First-principles data

a bilayer of GaSe-type Ga2SSe (S-Ga-Ga-Se from the bottom) on GaSe in AbbA BccB stacking (sites lettered from the bottom, anions in capitals, strained to a common lattice) was studied in LDA (remark: not checked against measurements), where its interlayer spacing between the facing atomic planes equals 3.030 Å, its electrostatic potential step (vacuum above minus below) equals 173.0 mV, its interlayer shear mode of rigid layers equals 15.4 cm-1 and its interlayer breathing mode of rigid layers equals 25.9 cm-1.

Within rev-vdW-DF2, a bilayer of GaSe-type Ga2SSe (Se-Ga-Ga-S from the bottom) on PtSe2 in AbC AccA stacking (sites lettered from the bottom, anions in capitals, strained to a common lattice) (remark: not checked against measurements; sensitive to the choice of valence shells) is found to have an interlayer spacing between the facing atomic planes of 3.072 Å.

Within LDA, a SnSSe (S-Sn-Se from the bottom) on GaSe bilayer in AbbA BaC stacking (sites lettered from the bottom, anions in capitals, strained to a common lattice) (remark: not checked against measurements) is found to have an interlayer spacing between the facing atomic planes of 2.946 Å, an electrostatic potential step (vacuum above minus below) of 141.2 mV, an interlayer shear mode of rigid layers of 16.1 cm-1 and an interlayer breathing mode of rigid layers of 29.1 cm-1.

Within LDA, a bilayer of HfSSe (S-Hf-Se from the bottom) on HfSSe (Se-Hf-S from the bottom) in AcB CaB stacking (sites lettered from the bottom, anions in capitals) (remark: not checked against measurements) is found to have an interlayer spacing between the facing atomic planes of 2.900 Å, an electrostatic potential step (vacuum above minus below) of -39.2 mV, an interlayer shear mode of rigid layers of 11.7 cm-1, an interlayer breathing mode of rigid layers of 29.7 cm-1 and a mean electrostatic potential at the upper layer's atoms minus the lower's of -29.8 mV.

Within optB86b-vdW, a bilayer of GaSe-type Ga2SeTe (Se-Ga-Ga-Te from the bottom) on SnSe2 in AbC AbbA stacking (sites lettered from the bottom, anions in capitals, strained to a common lattice) (remark: not checked against measurements; rough, as the gap is nearly or fully closed; sensitive to the choice of valence shells) is found to have an interlayer spacing between the facing atomic planes of 3.003 Å.